Computed values

With PBEsol, we obtain for the (11-20) surface of MgZnO2 (space group P3m1) (8.2 Å film) an ionization potential (IP) of 5.76 eV.
With PBEsol, we obtain for a neutral Zn vacancy (site 2 of 4) in MgZn2O3 (space group P3m1) (36-atom cell, from the pure elements) an energy of formation of 5.64 eV.